Computed values

HSE predicts that barium radium fluoride (BaRa3F8) (space group No. 221) has a lattice parameter a of 6.352 Å, a density of 6.267 g/cm^3, a nearest-neighbor distance averaged over all atoms of 2.726 Å and an average distance d_avg from Ra to the 8 nearest atoms of 2.763 Å.

r²SCAN gives Sn4GeSi3 (space group R3m) a formation enthalpy of 0.20 eV/atom.

HSE gives niobium subnitride (space group No. 166) (8 GPa) (remark: without LO-TO splitting) a highest phonon wavenumber at q = 0 (without LO–TO splitting) of 578 cm⁻¹.

PBEsol+SOC predicts that AlB2-type NbB2 (space group P6/mmm) (-0.8% biaxial strain in the (10-10) plane) has a calculated VBM–CBM gap of 0.00 eV. In the lab, unstrained NbB2 (AlB2 type, P6/mmm) shows a band gap of 0 eV (a metal, no gap).

HSE gives SiGeC3 (space group No. 8) a V/N of 10.2 Å3/atom.

rVV10 gives calcium bismuth oxide (CaBi2O4) (space group No. 166) (same cell size and shape as SrBi2O4) a lowest zone-centre optic mode frequency (negative when imaginary) of 41.32 cm⁻¹.

PET-MAD-S 1.6 (machine-learned potential) predicts that Na2Al2STeSe2 (space group No. 5) has a V/N of 26.9 Å3/atom.

BEEF-vdW gives intermetallic Co2NiAl3 (space group No. 12) a formation enthalpy of -0.43 eV/atom.

r²SCAN gives GaAlNP (space group No. 26) (3 GPa) a lattice parameter a of 3.485 Å, a unit cell dimension b of 6.002 Å, a c-axis lattice parameter of 5.647 Å, a density of 3.985 g/cm^3, a nearest-neighbor distance averaged over all atoms of 2.028 Å and a minimum first-shell distance around Al of 1.886 Å.

PET-MAD-S 1.6 (machine-learned potential) gives Ag3Tl3Te5Se (space group No. 8) a Hill-averaged shear modulus G_H of 17.10 GPa, an E_Hill of 45.48 GPa, a frequency of the highest optical mode at Γ in the computed cell of 128.3 cm⁻¹, an energy of mixing ΔE_mix (reference states: AgTlSe2 and AgTlTe2, both in space group R-3m) of 1.292 meV atom⁻¹, a Poisson's ratio from the Hill-averaged bulk and shear moduli of 0.330 and a longitudinal wave velocity of the polycrystalline aggregate of 2.847 km/s.

r²SCAN predicts that potassium bismuth telluride (KBiTe2) (space group No. 166) has a formation enthalpy of -0.73 eV/atom.

r²SCAN+SOC gives HfCuSi2 (space group P4/nmm) (+2.4% biaxial strain in the (001) plane) a calculated VBM–CBM gap of 0.00 eV.

HSE gives NaAlHfO4 (space group I-4) (on the lattice of NaAlVO4) a calculated E_g (direct) of 6.269 eV.

MACE-MPA-0 (machine-learned potential) predicts that intermetallic PtNi2Ga (space group No. 123) has a V/N of 12.9 Å3/atom.

MACE-MPA-0 (machine-learned potential) gives YScTe (space group P4/nmm) (remark: without LO-TO splitting) a highest phonon wavenumber at q = 0 (without LO–TO splitting) of 221 cm⁻¹.

r²SCAN predicts that magnesium zinc telluride (MgZn3Te4) (space group No. 215) (-1.5% (110) biaxial strain) has a static relative permittivity of 9.6.